According to DFT (r2SCAN), TiCo3Pt5 in No. 44 (in the unit cell of TiCo3Ni5) has a near-Fermi-level density of states (DOS, window half-width ≈ 0.2 eV) of 0.785 states/eV per atom. According to DFT (PBEsol), PuCl3 in No. 194 (remark: without LO-TO splitting) has a highest Γ-point phonon frequency of 274 cm^-1.